## Ag3P2Rb2 [P3m1]
r2SCAN results
ΔEf: -0.26 eV per atom

## GaRuTcW [F-43m]
r2SCAN results
ΔEf: -0.25 eV per atom

## Cl2CuK [I4/mcm]
r2SCAN results
ΔEf: -1.40 eV per atom

## Hg2S4Sn [I-4]
r2SCAN results
ΔEf: -0.30 eV per atom

## PbS2Sn [Pmc21]
rev-vdW-DF2 results
ΔEf: -0.55 eV per atom

## AgCu2Se2 [P-421m]
r2SCAN results
ΔEf: -0.16 eV per atom

## Tc4O11F6 [P-1]
r2SCAN results
ΔEf: -1.66 eV per atom

## SrAg2PbSe4 [I222]
r2SCAN+rVV10 results
ΔEf: -0.69 eV per atom

## CuRb2S4Ta [Fddd]
r2SCAN+rVV10 results
ΔEf: -1.26 eV per atom

## La6SnSb [Fm-3m]
r2SCAN+rVV10 results
ΔEf: -0.67 eV per atom

## Co3NiO6 [R3]
r2SCAN+U results
ΔEf: -1.09 eV per atom

## Be2CuGaS4 [I-4]
r2SCAN results
ΔEf: -0.95 eV per atom

## Al2La5Ru3 [I213]
r2SCAN results
ΔEf: -0.47 eV per atom

## YNi2Sb2 [P4/nmm]
r2SCAN results
ΔEf: -0.60 eV per atom

## NbTe4Br [C2/c]
r2SCAN+D4 results
ΔEf: -0.45 eV per atom

## BeF7LiSn [P21/c]
r2SCAN+rVV10 results
ΔEf: -3.03 eV per atom

## BiCl2CsF2 [Cmcm]
r2SCAN+rVV10 results
ΔEf: -2.16 eV per atom

## AuCaMg2 [Cmcm]
r2SCAN results
ΔEf: -0.53 eV per atom

## LiSrSb [P-6m2]
LDA results
ΔEf: -0.93 eV per atom

## Pr2Pt2Te [R-3m]
r2SCAN+rVV10 results
ΔEf: -1.32 eV per atom

## MoO4Tl2 [Fd-3m]
r2SCAN results
ΔEf: -1.64 eV per atom

## hexagonal LiSbZn
r2SCAN+rVV10 results
ΔEf: -0.44 eV per atom

## CuAuI2 [C2/m]
r2SCAN+rVV10 results
ΔEf: -0.06 eV per atom

## Nb2C [P-3m1]
r2SCAN+rVV10 results
ΔEf: -0.59 eV per atom
experiment: Nb2C (α, orthorhombic): formation enthalpy -191.5 kJ/mol, or -0.6616 eV/atom